formula  system  theory  remark  result
3C-SiC  complex of C-site B and Si-site B, 3C polytype, charge +1, spin 1/2, about Cs symmetry, nucleus: C with 4 Si at 1.87 to 1.89 Å, 3.1 Å from the atom with the most spin, mean of 2 alike  DD-PBE0 on HSE06 geometries  probably depends on the cell's size  ¹³C isotropic hyperfine parameter a_iso 1.50 MHz; dipolar ¹³C hyperfine coupling constant T (A∥ = a_iso + 2T) 2.51 MHz; net spin within the atom's Voronoi cell 0.022 electrons
surface reaction TaCl5* → TaCl4* + Cl* over Si-terminated TaSi2(10-12) with a preadsorbed Cl density of 7.9 per nm²  A = 1.53 nm²  harmonic transition-state theory on optB88-vdW//rev-vdW-DF2  the same calculation in rev-vdW-DF2 missed its lab check on clean surfaces' barriers; the surface itself rearranges; the layer rearranges into a lower form than its reference; the layer has a lower arrangement that the search missed; the saddle has no imaginary mode on a rigid slab; counts from the reactant's rearranged layer; the top may be too high, as its layer is in a higher form than the reactant's; may include a further rebuilding of the surface; may be too fast, as any rise to the separated fragments isn't counted  log10 of the forward rate coefficient in s⁻¹ at 200 °C -7.7; log10 of the forward rate coefficient in s⁻¹ at 300 °C -4.3; log10 of the forward rate coefficient in s⁻¹ at 400 °C -1.9
Cl interfacial diffusion along the coincidence boundary between Ir(111) and 3C-SiC(111) terminated by Si  domain-matched at 4:3 surface unit cells, 30° twist, SiC carrying strains of 1.9% and 1.9%  RPBE  the same calculation in r2SCAN missed its lab check; an idealized interface  Em of the Cl–vacancy complex on Ir sites, ∥ [-101] 3.45 eV; Em of the Cl–vacancy complex on Ir sites, ∥ [1-21] 3.45 eV
gaseous Hf(OEt)  name: ethoxohafnium  binary-encounter-Bethe (BEB) theory on Hartree-Fock orbitals with an ωB97M-V threshold  not checked against measurements; its ionization threshold is unsure  electron-impact ionization rate constant (Maxwellian EEDF, Te = 2 eV) 3.1e-15 m³/s; electron-impact ionization rate constant (Maxwellian EEDF, Te = 3 eV) 1.2e-14 m³/s
reaction AlH(CH3)2* → AlH(CH3)* + CH3* on Al/Ni-terminated NiAl(110) precovered with 3.7 (Cp) per nm²  A = 1.64 nm²  RPBE//rev-vdW-DF2  the barrier may be far too high, as the path may not begin at the reactant's lowest pose; the clean surface's cell may differ in width  ETS(covered) − ETS(clean), both relative to the gas phase 1.30 eV
non-crystalline HfO2 layer over a non-crystalline InGaZnO4 underlayer  O atom (bonded to 1 H at 0.99 Å, 1 Zn at 1.99 Å and 1 In at 2.02 Å; bonded to the added H; 2.1 Å into the amorphous InGaZnO4 from the interface) at Si on Ga's site with added H (charge +2; 2.6 Å into the amorphous InGaZnO4 from the interface) in a stack  HSE06 ΔSCF  atoms' shifts narrowly missed their lab check; one small model of the interface; includes a wider rearrangement of the stack  ΔEB(O 1s) relative to the same atom in the defect-free system 1.67 eV
AlN(0001), with NH2 on three in four of the top Al atoms and NH3 on the rest  Cl atom (in ClF, which has no bond to the surface; bonded to F; accepting 2 H bonds from N) of reacted ClF3 (split into ClF2 (with no bond to the surface) and F (on H)), coverage 1.00 per nm²  HSE06 ΔSCF on r2SCAN+rVV10 geometries  its lab check passed, but had no case like this; the slab has an unscreened polarization field; the slab's own field lowers the top's lines by roughly 0.55 eV against the substrate's; other products may be lower; less sure, as electrons probably drifted into a level that the hole pulls down  Cl 2p3/2 core-level binding energy (CLBE, from the surface's pre-adsorption vacuum level, aligned to one measured peak) 204.59 eV
clean bixbyite-type In2O3(111)  etch step *OH + *OH → *O + H2O(g) (H2O forming from OH and a neighbouring OH; once the site has reacted with 2 HCl), in-plane cell area of 1.78 nm²  r2SCAN+rVV10  not checked against measurements; a better way to the gas may need less; the product is barely a minimum  desorption energy of the gas-phase product 1.35 eV